Computed values

rev-vdW-DF2 predicts that an ordered monolayer of C6H6O (R-OH → RO* + ½ H2, R = phenyl) on clean tantalum (110) surface (5.21 × 10¹⁴ molecules/cm², 2 per cell) (remark: this kind of calculation missed its lab check; such changes were mostly too negative) has a change in work function after coating (Δφ) of -2.01 eV. r²SCAN+rVV10 on rev-vdW-DF2 geometries predicts that an ordered monolayer of the aminosilane C15H36N2Si (O-H* + R-SiMe2(NMe2) → O-SiMe2R* + HNMe2, R = 11-aminoundecyl) on β-Si3N4(0001) with 6.0 OH and 6.0 NH per nm² (2 molecules per nm², 1 per cell) (remark: this kind of calculation missed its lab check; such changes were mostly too negative) has a coating-induced work function change Δφ from the vacuum level shift under flat-band conditions of -0.60 eV. optB88-vdW on rev-vdW-DF2 geometries predicts that an ordered monolayer of the alcohol C18H38O (R-OH → RO* + H*, R = octadecyl, H* on a surface anion) on bare AlN(10-10) (4.32 molecules per nm², 2 per cell) (remark: this kind of calculation missed its lab check; such changes were mostly too negative) has a coating-induced work function change Δφ from the vacuum level shift under flat-band conditions of -0.22 eV. BEEF-vdW on rev-vdW-DF2 geometries gives an ordered monolayer of the alcohol C10H5F17O (R-OH → RO* + H*, R = 1H,1H,2H,2H-perfluorodecyl, H* on a surface anion) on clean monoclinic ZrO2(001) (3.73 × 10¹⁴ molecules/cm², 1 per cell) (remark: this kind of calculation missed its lab check; such changes were mostly too negative; the surface may rebuild to a lower form) a coating-induced work function change Δφ from the vacuum level shift under flat-band conditions of 0.79 eV. rev-vdW-DF2 gives an ordered monolayer of the alcohol C4H10O (R-OH → RO* + ½ H2, R = butyl) on clean silver (111) surface (3.97 × 10¹⁴ molecules/cm², 2 per cell) (remark: this kind of calculation missed its lab check; such changes were mostly too negative) a change in work function after coating (Δφ) of -0.78 eV. rev-vdW-DF2 predicts that an ordered monolayer of the thiol C10H5F17S (R-SH → RS* + H*, R = 1H,1H,2H,2H-perfluorodecyl, H* on a surface anion) on bare MgO(100) (3.25 molecules per nm², 2 per cell) (remark: this kind of calculation missed its lab check; such changes were mostly too negative; protons moved, so the layer isn't quite the equation's product) has a coating-induced work function change Δφ from the vacuum level shift under flat-band conditions of 1.72 eV. BEEF-vdW on rev-vdW-DF2 geometries predicts that an ordered monolayer of the carboxylic acid C7H5F9O2 (R-COOH → RCOO* + H*, R = 1H,1H,2H,2H-perfluorohexyl, H* on a surface anion) on clean α-Al2O3(0001) surface (2.04 × 10¹⁴ molecules/cm², 2 per cell) (remark: this kind of calculation missed its lab check; such changes were mostly too negative; includes a rearrangement of the surface; a surface atom has sunk, which raises the work function, and another form may be as low) has a coating-induced work function change Δφ from the vacuum level shift under flat-band conditions of -0.26 eV. r²SCAN+rVV10 on rev-vdW-DF2 geometries predicts that an ordered monolayer of the phosphonic acid C10H6F17O3P (R-PO(OH)2 → RPO3* + H2, R = 1H,1H,2H,2H-perfluorodecyl) on bare NiAl(110) (2.47 molecules per nm², 2 per cell) (remark: this kind of calculation missed its lab check; such changes were mostly too negative) has a change in work function after coating (Δφ) of -0.29 eV. optB88-vdW on rev-vdW-DF2 geometries predicts that an ordered monolayer of the phosphonic acid C11H23O3P (R-PO(OH)2 → RPO3H* + ½ H2, R = undec-10-enyl) on clean copper (100) surface (4.51 × 10¹⁴ molecules/cm², 2 per cell) (remark: this kind of calculation missed its lab check; such changes were mostly too negative; noisy by about 0.05 eV) has a change in work function after coating (Δφ) of -0.57 eV. rev-vdW-DF2 predicts that an ordered monolayer of the thiol C6H6S (R-SH → RS* + H*, R = phenyl, H* on a surface anion) on adsorbate-free β-phase Ga2O3(010) (1.46 × 10¹⁴ molecules/cm², 1 per cell) (remark: this kind of calculation missed its lab check; such changes were mostly too negative) has a coating-induced work function change Δφ from the vacuum level shift under flat-band conditions of -1.12 eV. optB88-vdW on rev-vdW-DF2 geometries predicts that an ordered monolayer of the phosphonic acid C11H26NO3P (R-PO(OH)2 → RPO3H* + ½ H2, R = 11-aminoundecyl) on clean aluminum (111) surface (3.63 × 10¹⁴ molecules/cm², 1 per cell) (remark: this kind of calculation missed its lab check; such changes were mostly too negative; noisy by about 0.05 eV; a thicker slab binds a little more weakly) has a change in work function after coating (Δφ) of -2.30 eV. rev-vdW-DF2 gives an ordered monolayer of the thiol C6H5F9S (R-SH → RS* + ½ H2, R = 1H,1H,2H,2H-perfluorohexyl) on bare Pt(111) (3.75 molecules per nm², 1 per cell) (remark: this kind of calculation missed its lab check; such changes were mostly too negative) a change in work function after coating (Δφ) of -0.38 eV.